monoclinic WRuB [C2/m, monoclinic]
functional: r²SCAN
mean Bader charge (W): 0.89 e
mean Bader charge (Ru): -0.33 e
mean Bader charge (B): -0.56 e

hexagonal ordered W₀.₇₅Mo₀.₂₅S₂ [P-6m2, hexagonal]
functional: r2SCAN+rVV10
mean Bader charge (W): 1.45 e
mean Bader charge (Mo): 1.31 e
mean Bader charge (S): -0.71 e

trigonal Sr₃EuN₂I₂ [P3m1, trigonal]
functional: r2SCAN+rVV10
mean Bader charge (Sr): 1.41 e
mean Bader charge (Eu): 1.37 e
mean Bader charge (N): -1.98 e
mean Bader charge (I): -0.82 e

orthorhombic NH₃BH₃ (amminetrihydridoboron) [Cmc2₁, orthorhombic]
functional: r2SCAN+rVV10
mean Bader charge (N): -1.31 e
mean Bader charge (H): -0.10 e
mean Bader charge (B): 1.93 e

cubic La₃Al [Pm-3m, cubic]
functional: r²SCAN
mean Bader charge (La): 0.53 e
mean Bader charge (Al): -1.58 e

orthorhombic BaTm₂Se₄ [Pnma, orthorhombic]
functional: r2SCAN+rVV10
mean Bader charge (Ba): 1.45 e
mean Bader charge (Tm): 1.92 e
mean Bader charge (Se): -1.32 e

monoclinic Na₃FeO₃ [P2₁/c, monoclinic]
functional: r2SCAN+U
mean Bader charge (Na): 0.86 e
mean Bader charge (Fe): 1.69 e
mean Bader charge (O): -1.42 e

Hf5ZrAl3 [P63/mcm]
functional: r²SCAN
mean Bader charge (Hf): 0.51 e
mean Bader charge (Zr): 0.72 e
mean Bader charge (Al): -1.09 e